When the (100) surface of InCrO3 (space group Pnma) (5.4 Å film) is calculated with HISS (remark: not the ground state), the calculated E_g is 2.8 eV. We ran PBEsol on Pb_Nb in niobium tetratelluride (space group C2/c, monoclinic) (1 in 6) and found that its average distance from the dopant site to its 8 nearest neighbors is 3.254 angstrom and its per-atom volume change ΔV/V_0 is 4.898 %. When ordered Rb0.5K0.5MgH3 (space group P4/mmm, tetragonal) is calculated with r2SCAN, the lattice parameter a is 4.046 angstrom and the lattice parameter c is 8.093 angstrom. We ran MACE-MPA-0 (machine-learned potential) on a neutral B interstitial in SrMg8Ir4 (space group I4/mmm) (52-atom cell, from the pure elements) (remark: doubtful: the cells may differ in a second way, such as a distortion that only some of them made, so their differences needn't come from the stated change) and found that its formation energy E_f is 0.0 eV. We ran r2SCAN on a (11-20) slab of CuSr2Si (space group R3m, rhombohedral) (4.2 Å film) and found that its E_surf is 0.7 J m⁻². We ran r2SCAN on neutral Ge_Pd (5-fold site) in Pd3La2Ge5 (space group C2/c, monoclinic) (40-atom cell) and found that its average DOS within approximately ±0.4 eV of the Fermi level is 0.319 states/eV per atom. When a (110) slab of In3Se4 (space group C2/m, monoclinic) (7.6 Å film) is calculated with r2SCAN+SOC, the average DOS within approximately ±0.2 eV of the Fermi level is 0.301 states/eV per atom. When Pt_Co in CoFe7 (space group Fmmm, orthorhombic) (1 in 4) is calculated with r2SCAN (remark: doubtful: it relaxed to a cell whose proportions differ from the given one's by over 8%), the average DOS within approximately ±0.4 eV of the Fermi level is 0.616 states/eV per atom, the spin polarisation of the electronic states near the Fermi level is -53.70 %, the total spin moment per cell is 83.53 μB and the maximum local spin moment is 2.950 μB.